{"formula": "RbHg3Cd3GeAs3S12", "sg": "R3", "case": "(10-11) facet", "xc": "r²SCAN+rVV10", "remark": "may be polar", "surface energy [J/m²]": 0.58}
{"formula": "CuHg2AlSe4", "sg": "I-42m", "case": "temperature: 300", "xc": "r²SCAN", "κL along c at 300 K (r2SCAN-BTE) [W/m-K]": 0.62}
{"formula": "LiTe3", "sg": "Im-3m", "xc": "r²SCAN+rVV10", "degree of current spin polarization (negative when minority-spin dominated) [%]": 0.00, "vF (rms) [10⁵ m/s]": 13.03, "lowest plasma frequency ωp along any direction [eV]": 7.12, "resistivity–MFP product [10⁻¹⁶ Ω m²]": 13.2, "ρλ along the best axis [10⁻¹⁶ Ω m²]": 13.2, "product of bulk resistivity and mean free path along the least favourable axis [10⁻¹⁶ Ω m²]": 13.2}
{"formula": "Zn3Ru8Te19", "sg": "Pmn21", "xc": "r²SCAN", "theoretical density [g cm⁻³]": 7.93, "ΔE vs. competing phases [meV atom⁻¹]": 39, "E_coh [eV atom⁻¹]": 3.66}